Within GGA-PBEsol, S substituting for Si at the coincidence interface of tetragonal MoSi2(110) with β-Si3N4(0001) (one solute atom per 0.53 nm², matched at 3:1 surface cells, rotated by 29.9°, Si3N4 strained by 3.1% and 2.8%) (remark: not checked against measurements; an idealized interface, with no sites tried inside the Si3N4) is found to have a solute segregation energy to the energetically preferred site from a substitutional site in bulk MoSi2 (negative if bound) of -1.81 eV.